DFT results

With r2SCAN, we obtain for T′-phase lanthanum cuprate (shear strain of +5.4% between the [001] and [110] directions) a R(589 nm) of 7.578 %, a RI at 589 nm of 1.712, an imaginary refractive index (589 nm) of 0.233, a RI at 193 nm of 2.394 and an imaginary refractive index (193 nm) of 1.003.

Calculations on B2 TiIr (at 4 GPa) with v2-sregTM yield a R(589 nm) of 44.18 %, a RI at 589 nm of 3.788, an imaginary refractive index (589 nm) of 2.054, a RI at 193 nm of 1.110 and an imaginary refractive index (193 nm) of 2.590.

Calculations on InNbP2O8 (C2/m) (at 6 GPa) with PBEsol (remark: doubtful: the result may have an error that comes from the set-up or the analysis) yield a R(589 nm) of 7.375 %, a RI at 589 nm of 1.734 and an imaginary refractive index (589 nm) of 0.116.

Calculations on Ir4HgGa3 (P4/mmm) (on the lattice of Ir4ZnGa3) with r2SCAN yield a R(589 nm) of 49.15 %, a RI at 589 nm of 3.389, an imaginary refractive index (589 nm) of 2.719, a RI at 193 nm of 2.456 and an imaginary refractive index (193 nm) of 1.505.

With PBEsol, we obtain for Mo2N (I41/amd) (+0.8% uniaxial strain along [110]) a R(589 nm) of 58.05 %, a RI at 589 nm of 4.461, an imaginary refractive index (589 nm) of 3.565, a RI at 193 nm of 1.416 and an imaginary refractive index (193 nm) of 2.550.

With optB88-vdW, we obtain for AuCu2GaS4 (I-42m) (+2% biaxial strain in the (001) plane) a R(589 nm) of 5.928 %, a RI at 589 nm of 1.581, an imaginary refractive index (589 nm) of 0.246, a RI at 193 nm of 2.145 and an imaginary refractive index (193 nm) of 1.429.

With r2SCAN, we obtain for Ba3In2O6 (I4/mmm) (remark: doubtful) a R(589 nm) of 17.31 %.

With r2SCAN, we obtain for nickel indium gallium nitride (Ni9In2GaN3) (P-3m1, #164) a R(589 nm) of 35.22 %, a RI at 589 nm of 3.146, an imaginary refractive index (589 nm) of 1.495, a RI at 193 nm of 1.251 and an imaginary refractive index (193 nm) of 1.726.

Calculations on lanthanum iron oxide (La2FeO4) (I4/mmm, #139) with PBEsol yield a R(589 nm) of 9.153 %, a RI at 589 nm of 1.710, an imaginary refractive index (589 nm) of 0.430, a RI at 193 nm of 2.441 and an imaginary refractive index (193 nm) of 1.200.

With PBEsol, we obtain for LiTiPtGa intermetallic (P4/nmm, #129) a R(589 nm) of 55.34 %, a RI at 589 nm of 3.487, an imaginary refractive index (589 nm) of 3.332, a RI at 193 nm of 1.334 and an imaginary refractive index (193 nm) of 2.274.

Calculations on Ru3Co2Al5 intermetallic (P2/m, #10) with PBEsol yield a R(589 nm) of 48.88 %, a RI at 589 nm of 2.501, a RI at 193 nm of 2.407 and an imaginary refractive index (193 nm) of 1.861.

Calculations on V2MoPb intermetallic (Ama2, #40) with r2SCAN yield a R(589 nm) of 61.41 % and a RI at 193 nm of 1.913.

Calculations on BaInSn4 (Immm) with PBEsol yield a R(589 nm) of 70.28 %, a RI at 589 nm of 2.521, an imaginary refractive index (589 nm) of 4.641, a RI at 193 nm of 0.528 and an imaginary refractive index (193 nm) of 1.974.

With MVS, we obtain for Ti2PSb (P63/mmc, #194) a R(589 nm) of 42.93 %, a RI at 589 nm of 2.984, an imaginary refractive index (589 nm) of 2.245, a RI at 193 nm of 1.903 and an imaginary refractive index (193 nm) of 1.948.

With PBEsol, we obtain for barium silver copper germanide (Ba2Ag4CuGe3) (P-4m2, #115) (+1.5% (001) biaxial strain) a R(589 nm) of 57.24 %, a RI at 589 nm of 2.118, an imaginary refractive index (589 nm) of 3.177, a RI at 193 nm of 1.121 and an imaginary refractive index (193 nm) of 1.790.

Calculations on SrRhHgGa2 intermetallic (P4/mmm, #123) (in the SrCoHgGa2 lattice) with PBEsol yield a R(589 nm) of 43.47 %, a RI at 589 nm of 3.250, an imaginary refractive index (589 nm) of 2.221, a RI at 193 nm of 1.149 and an imaginary refractive index (193 nm) of 1.865.

With LDA, we obtain for beryllium zinc lead arsenide (BeZnPb2As4) (I-42m, #121) a R(589 nm) of 41.36 %, a RI at 589 nm of 3.389, an imaginary refractive index (589 nm) of 1.963, a RI at 193 nm of 0.978 and an imaginary refractive index (193 nm) of 2.151.

Calculations on zinc bismuth oxide (ZnBi2O6) (Pnnm, #58) with PBEsol yield a R(589 nm) of 24.94 %, an imaginary refractive index (589 nm) of 1.052, a RI at 193 nm of 2.234 and an imaginary refractive index (193 nm) of 1.068.

Calculations on In5GaP3Sb3 (Pmm2, #25) with PBEsol yield a R(589 nm) of 40.08 %, a RI at 589 nm of 4.025, a RI at 193 nm of 0.851 and an imaginary refractive index (193 nm) of 2.177.

Calculations on RhPtAl2 intermetallic (P4/mmm, #123) with LAK yield a R(589 nm) of 40.96 %, a RI at 589 nm of 2.132, an imaginary refractive index (589 nm) of 2.153, a RI at 193 nm of 2.207 and an imaginary refractive index (193 nm) of 1.512.

Calculations on NbRh2Zn intermetallic (I4/mmm, #139) (shear strain of +3.6% between the [001] and [110] directions) with r2SCAN yield a R(589 nm) of 54.74 %, a RI at 589 nm of 4.704, an imaginary refractive index (589 nm) of 3.006, a RI at 193 nm of 1.146 and an imaginary refractive index (193 nm) of 2.464.

With TPSS, we obtain for lithium bismuth oxide (LiBiO2) (P4/nmm, #129) a R(589 nm) of 19.57 %, a RI at 589 nm of 2.454, an imaginary refractive index (589 nm) of 0.523, a RI at 193 nm of 1.747 and an imaginary refractive index (193 nm) of 1.530.

Calculations on cadmium tin selenide (CdSn2Se3) (I4/mmm, #139) with r2SCAN yield a R(589 nm) of 55.72 %, a RI at 589 nm of 4.801, an imaginary refractive index (589 nm) of 3.118, a RI at 193 nm of 1.206 and an imaginary refractive index (193 nm) of 1.623.

With HSE06+BSE, we obtain for high-pressure clinoenstatite (magnesium metasilicate) (+2% (100) biaxial strain) a R(589 nm) of 7.490 % and a RI at 589 nm of 1.754. Measurements on unstrained MgSiO3 (enstatite) find a refractive index of 1.65 (approximate average index).